Simulation summary

Co12La (space group I4/mmm) by PET-OMat-S (machine-learned potential) → bulk modulus K 141 GPa
InHgCsCl6 (space group P312) by DFT-PBEsol → bulk modulus K 16 GPa
GaPt2Ag2 (space group Immm) by PET-MAD-S 1.6 (machine-learned potential) → bulk modulus K 117 GPa
Bi2Ba5OTe (space group P4/mmm) by DFT-PBEsol → bulk modulus K 34 GPa